4H-carborundum (P63mc, hexagonal), Ti_C, 4H phase, 1×10²⁰ cm⁻³ of off-center Ti_C(h) in the +2 charge state, akin to a vacancy-interstitial complex, without electron-phonon scattering, orientationally averaged by HSE06 (partly with r²SCAN force constants) + T-matrix and Boltzmann transport (remark: the same calculation in r2SCAN missed its lab check on dopants that give free carriers; the defect's scattering is probably a little low; from a small supercell, whose images affect the defect strongly) → κ_lat(200 K) 279 W/m-K, κ_lat(400 K) 121 W/m-K, κ_lat(600 K) 84.3 W/m-K